We ran r2SCAN+rVV10 on a surface Mo atom (bonded to 10 Mo, and to N of the adsorbate; 0.1 Å above the adsorbate-free surface's top heavy atom; one of 2 alike) beside intact adsorbed 1,2,4-triazole on bare Mo(110) (coverage 0.89 per nm²) and found that its minimum Mo–Mo bond length is 2.68 angstrom, its longest Mo–Mo bond is 3.20 angstrom and its Mo–N(ads) bond length is 2.16 angstrom. We ran r2SCAN on a Zn atom (bonded to 3 O and 1 H; to 4 O without the defect; 1.71 Å from the defect) at an O vacancy holding one H (charge -1; as H on metal; the missing O was bonded to 1 Ga and 3 Zn; nearest metals Zn at 1.7 Å, Zn at 1.8 Å, Zn at 2.3 Å, Ga at 2.8 Å and In at 3.5 Å) in non-crystalline In–Ga–Zn oxide with [In]:[Ga]:[Zn] = 1:2:1 (remark: such values missed their lab check; a learned potential made the glass; metals trap two of the electrons, and in HSE06 such forms are almost never as stable as charge +1) and found that its nuclear quadrupole coupling constant C_Q of ⁶⁷Zn is 21.4 MHz and its electric field gradient asymmetry parameter is 0.68. We ran HSE06-D3//r2SCAN+rVV10 on SiH$_4$ on clean GaN(10-10) (coverage 1.01 per nm², intact) (remark: not checked against measurements; at best metastable, as a reacted form is lower in r2SCAN+rVV10) and found that its E$_{ad}$ (negative values indicate attraction to the surface) is -0.58 eV. When the reaction SiPh(OMe)3 → SiPh(OMe)2* + OMe* (SiPh(OMe)3 = trimethoxy(phenyl)silane) on amorphous HfO$_2$ surface with an OH density of 6.7 nm⁻² (1.19 nm² cell) is calculated with rev-vdW-DF2//r2SCAN+rVV10 (remark: r2SCAN+rVV10 missed its lab check on barriers; a lower path may exist; a proton moves first, over the path's highest saddle; includes a surface proton's move; one patch of a glass that a learned potential made; other bonds change too), the ΔE‡ (from the adsorbed state) is 0.04 eV. We ran r2SCAN+rVV10 on the reaction O-[C3H9Si]* + MoO2Cl2 → O-MoO2Cl* + [C3H9Si]Cl at a full inhibitor layer of (dimethylamino)trimethylsilane (bound by SiMe3(NMe2) + H* → SiC3H9* + C2H7N; 3.4 per nm²) on amorphous InGaZnO$_4$ surface with an OH density of 6.9 nm⁻² (1.16 nm² cell) (remark: one patch of a glass that a learned potential made; the slab has a lower form) and found that its Bader charge of the reacting O atom at the transition state is -1.24 e, its Bader charge of the reacting Si atom at the transition state is 2.89 e, its Bader charge of the reacting Mo atom at the transition state is 2.56 e and its Bader charge of the reacting Cl atom at the transition state is -0.71 e. When gaseous Ti(NMe2)(OH)3⁺ (doublet, cation of: (dimethylamido)trihydroxotitanium) is calculated with ωB97X-D3(BJ), the zero point energy (ZPE) is 3.262 eV. We ran rev-vdW-DF2 on the band of the antisymmetric deformation of CH3 bonded to Si (4 modes per cell) at the reacting site after the step N-H* + SiMe2(NMe2)2 → N-SiMe2(NMe2)* + HNMe2 on β-Si3N4(0001) with 6.0 NH2 and 6.0 NH per nm² (1.5 nm² cell) (remark: not checked against measurements; the product may have lower forms) and found that its surface-normal component of the infrared intensity per cell is 2.5 km/mol. We ran LAK on r2SCAN geometries on an O atom (bonded to 2 Ga and 1 Zn; 2.90 Å from the defect) at an O vacancy (charge 0; the missing O was bonded to 2 Ga and 1 Zn; nearest metals Ga at 1.4 Å, Ga at 1.6 Å, Zn at 1.7 Å, Ga at 3.1 Å and Ga at 3.5 Å) in amorphous In-Ga-Zn oxide (In:Ga:Zn = 1:1:4) (remark: such values missed their lab check; a learned potential made the glass) and found that its ¹⁷O quadrupole coupling constant (C_Q) is 4.11 MHz. We ran binary-encounter-Bethe (BEB) theory on Hartree-Fock orbitals with an ωB97M-V threshold on gaseous Co(allyl)(CO) (name: (allyl)(carbonyl)cobalt) (remark: not checked against measurements; its ionization threshold is unsure; Hartree-Fock's electronic state may differ from DFT's) and found that its total ionization cross section at an incident electron energy of 50 eV is 11.3 Å², its total ionization cross section at an incident electron energy of 70 eV is 12.3 Å², its total ionization cross section at an incident electron energy of 100 eV is 12.3 Å², its total ionization cross section at an incident electron energy of 200 eV is 10.4 Å², its total ionization cross section at an incident electron energy of 500 eV is 6.52 Å² and its total ionization cross section at an incident electron energy of 1000 eV is 4.08 Å². When an unsupported Ø 1.72 nm nanowire with [110] axial orientation, made of cubic Pt in Fm-3m, No. 225 (43 atoms per repeat) is calculated with PBEsol (remark: this method missed its lab check on elements' work functions), the WF is 5.64 eV. When subsurface interstitial N under the Ir(111) surface (1.7 N atoms/nm², most stable site 2.15 to 4.3 Å deep) is calculated with rev-vdW-DF2, the smallest of the three nitrogen vibration frequencies in the rigid-lattice approximation is 681 cm⁻¹, the middle of the three vibrational frequencies of N (host atoms fixed) is 683 cm⁻¹ and the N vibrational frequency (highest of three modes, frozen lattice) is 754 cm⁻¹. When the gas-phase ligand exchange Ru(C2H5)Cp(CO)2 + AlH(CH3)2 → RuHCp(CO)2 + Al(C2H5)(CH3)2 is calculated with ωB97M-V//ωB97X-D3(BJ), the Eckart transmission coefficient for the highest-energy transition state at 100 °C is 1.1, the Eckart transmission coefficient for the highest-energy transition state at 200 °C is 1.1, the Eckart transmission coefficient for the highest-energy transition state at 300 °C is 1 and the Eckart transmission coefficient for the highest-energy transition state at 400 °C is 1. We ran CCSD(T)//ωB97X-D3(BJ) on the gas-phase dissociative ionization e⁻ + AlMe2(vinyl) → AlMe2⁺ + C2H3 + 2 e⁻ (remark: not checked against measurements) and found that its 0 K thermochemical threshold energy is 10.12 eV. We ran RPBE on Nb on the Cu site in tetragonal CuAl$_2$ in I4/mcm, No. 140 (remark: not checked against measurements) and found that its defect formation energy relative to the lowest-energy Nb site at the Cu-rich limit where a native defect becomes spontaneous is 1.77 eV, its defect formation energy relative to the lowest-energy Nb site at the Al-rich limit where a native defect becomes spontaneous is 0.64 eV and its formation energy relative to the most stable Nb site, at the midpoint of the chemical potential range is 1.21 eV. We ran ωB97X-D3(BJ) on gaseous CoHF⁻ (triplet, anion of: fluorohydridocobalt) and found that its zero point energy (ZPE) is 0.185 eV. When WOCl$_4$(ads) on freestanding ML-MoS$_2$ (coverage 0.72 per nm², intact) is calculated with RPBE-D3//r2SCAN+rVV10 (remark: not checked against measurements), the E$_{ad}$ (negative values indicate attraction to the surface) is -0.63 eV.